Simulation summary

- Ru(tmm)(CO)2 adsorbed on Ru(0001) precovered with 9.8 O per nm², 1.02 nm² cell, tmm: trimethylenemethane: rev-vdW-DF2 minimum Ru(ads)-Ru(surf) bond distance 2.67 Å, d(C_ads–Ru_surf), shortest 2.23 Å, maximum Ru-C bond length within the adsorbate 2.28 Å, d_C–C of the adsorbed species 1.43 Å, carbon–oxygen bond length in the adsorbate 1.17 Å